| formula | symmetry | case | functional | distance from the F atom to its nearest neighbour, Zr (charge +1) [Å] | displacement of the F atom from the lattice site (charge +1) [Å] | distance from the F atom to its nearest neighbour, Zr (charge 0) [Å] | displacement of the F atom from the lattice site (charge 0) [Å] |
|---|---|---|---|---|---|---|---|
| monoclinic ZrO2 | P21/c | F on O's site, on the 4e site with 3 Zr + 1 O neighbours at a mean 2.21 Å | DD-RSH-CAM | 2.17 | 0.07 | 2.13 | 0.11 |